{"compound": "hexagonal Sb2Te", "method": "r2SCAN meta-GGA", "net moment [μB per atom]": 0.0}
{"compound": "orthorhombic Cs2 O3 Sn2", "space_group": "Pnma", "method": "r2SCAN+rVV10", "density [g/cm³]": 5.00, "energy above competing phases [meV/atom]": -51, "cohesive energy [eV/atom]": 4.06, "experiment": "density = 4.84 g/cm³ (orthorhombic)"}
{"compound": "orthorhombic Cl1 I1 Sn1", "space_group": "Pnma", "method": "r2SCAN, of the electrons alone, at long wavelengths", "birefringence": 0.188, "refractive index": 2.570}
{"compound": "tetragonal Nb2 O5 Sr2", "space_group": "P4/mmm", "method": "r2SCAN meta-GGA", "energy of formation [eV per atom]": -2.8}
{"compound": "orthorhombic Cd1 Cs2 O2", "space_group": "Ibam", "method": "a calculation of effective masses (r2SCAN on HSE06's structure, without spin-orbit coupling)", "mean hole mass in r2SCAN [mₑ]": 5.14, "density-of-states mass of the electrons [mₑ]": 0.36, "electron mass in the lightest direction [mₑ]": 0.32, "electron mass in the heaviest direction [mₑ]": 0.45, "electrons' distance to the next band at their edge [eV]": 2.31, "density-of-states mass of the holes [mₑ]": 9.01}
{"compound": "rhombohedral C1 O6 Pb2 Se1", "space_group": "R3m", "method": "r2SCAN+rVV10", "density [g/cm³]": 6.99, "energy above competing phases [meV/atom]": 58, "cohesive energy [eV/atom]": 4.66}
{"compound": "rhombohedral Se1 Y1", "space_group": "R3m", "method": "phonons alone in r2SCAN, at 300 K", "mean free path of electrons at 300 K [nm]": 11.0}
{"compound": "trigonal Ag9 Cu8 Ga21 O36", "space_group": "P-3m1", "system": "wavelength: 950, thickness: 10", "method": "PBEsol, for the best-conducting or the mean polarisation", "energy of the lowest plasmon for the best-conducting or the mean polarisation [eV]": 1.50}